Computed values

| formula | symmetry | case | functional | remark | result |
|---|---|---|---|---|---|
| (10-10) In3 La3 Pd2 Zn1 surface | P-62m, no. 189 | outermost layer La, subsurface Pd | r2SCAN | - | E_vac − E_F 2.75 eV |
| (0001) Al1 Rh1 Y4 Zn2 surface | R-3m, no. 166 | outermost layer Zn, subsurface Y | r2SCAN | - | E_vac − E_F 3.90 eV |
| Al1 Ba1 Nb1 O5 | C2/c, no. 15 | lanthanum incorporated on the barium sublattice (LaBa) | r²SCAN with HSE06 band edges | further charges may be stable; Its formation energy is below zero at every Fermi level, so either the crystal takes up this defect in bulk, or a competing phase that would limit it isn't listed | emission linewidth at 300 K for hole capture by the 0 charge state 0.62 eV |
| (102) Bi2 Cu2 O2 Se1 Te1 surface | P4mm, no. 99 | outermost layer O, subsurface Cu and Te and, on the other side, outermost layer Cu, subsurface O and Se | r2SCAN | - | surface energy averaged over both terminations 0.39 J m-2; mean surface stress (f_xx + f_yy)/2 (tension positive) 0.1 N/m |
| (100) Ca3 Ge1 N1 surface | Pm-3m, no. 221 | outermost layer CaGe, subsurface Ca2N and, on the other side, outermost layer Ca2N, subsurface CaGe | r2SCAN | - | surface energy averaged over both terminations 0.77 J m-2; mean surface stress (f_xx + f_yy)/2 (tension positive) 0.6 N/m |
| (010) Ag1 B1 Hg2 S4 surface | Pmn2_1, no. 31 | outermost layer S, subsurface Ag, from the bulk band edges | r2SCAN | - | ionization potential 6.26 eV |
| (11-20) As4 Cd1 Ga4 S1 surface | R3m, no. 160 | outermost layer As4 Cd1 Ga4 S1, subsurface As4 Cd1 Ga4 S1, from the bulk band edges | HSE06 | - | electron affinity χ 4.10 eV |
| (111) Ca2 O4 Ti1 surface | Fddd, no. 70 | outermost layer Ca, subsurface O, from the bulk band edges | HSE06 | - | electron affinity χ -0.01 eV |
| In1 Pd2 Pr2 | P4/mbm, no. 127 | neutral palladium vacancy (VPd), under palladium-rich conditions | r2SCAN | - | unrelaxed formation energy E_f 1.52 eV; net magnetic moment change without the 4f contribution 0.0 Bohr magnetons |
| O9 Sb2 Si3 | P6_3/m, no. 176 | - | HSE06 | - | theoretical bandgap in the monolayer limit 6.21 eV |
| (001) Cu2 Rb2 S4 Ti1 surface | P4_2/mcm, no. 132 | outermost layer half a plane of Rb, subsurface 2 S, from the bulk band edges | HSE06 | The ionisation energy lies outside the usual range, so it may be wrong | electron affinity χ -0.36 eV |
| (011) C6H4AgN5 surface | P-1, no. 2 | outermost layer H, subsurface CH, CH, C and CN, from the bulk band edges | HSE06 | - | electron affinity χ 2.12 eV |